{"compound": "WMo2Ru5", "space_group": "Fmm2", "system": "neutral Ru-on-W antisite, 32-atom cell", "method": "r2SCAN meta-GGA", "mean radial shift ⟨Δr⟩ of the defect's first neighbours (negative if inward) [angstrom]": -0.023, "maximum host-atom displacement Δr_max [angstrom]": 0.078}
{"compound": "Ru4Zn2GaGe", "space_group": "P4/mmm", "system": "neutral Ga vacancy, 32 atoms per supercell", "method": "r2SCAN meta-GGA", "mean radial shift ⟨Δr⟩ of the defect's first neighbours (negative if inward) [angstrom]": -0.065, "maximum host-atom displacement Δr_max [angstrom]": 0.066}
{"compound": "Ge5Si2", "space_group": "R3m", "system": "neutral Ge vacancy (site 3 of 10), 42-atom cell", "method": "r2SCAN meta-GGA", "remark": "doubtful: a label or description may not fit the structure that was computed", "mean radial shift ⟨Δr⟩ of the defect's first neighbours (negative if inward) [angstrom]": -0.607, "maximum host-atom displacement Δr_max [angstrom]": 2.270}
{"compound": "YbPtSb", "space_group": "F-43m", "system": "neutral Sb-on-Pt antisite, 24-atom cell", "method": "r2SCAN meta-GGA", "mean radial shift ⟨Δr⟩ of the defect's first neighbours (negative if inward) [angstrom]": 0.185, "maximum host-atom displacement Δr_max [angstrom]": 0.239}